First-principles data

Q: What does RPBE//rev-vdW-DF2 give for Al(N(CH3)2)3 adsorbed on Al/Ni-terminated NiAl(110) precovered with 2.4 acac per nm² (1.64 nm² cell, acac: acetylacetonate) (remark: a rough estimate, and no saddle)?
A: The penetration energy of the molecule through the preadsorbed layer vs. gas phase is 4.00 eV.